Computed values

N interstitial migration in VSi$_{2}$ (P6$_{2}$22) (rate-limiting transition state for 3D diffusion, N with 3 Si and 1 V neighbors) was studied in DFT-r2SCAN, where its lower local-mode energy ħω_⊥ of nitrogen transverse to the path (frozen host) equals 59 meV and its higher vibrational energy ħω of N perpendicular to the migration path (host atoms fixed) equals 94 meV.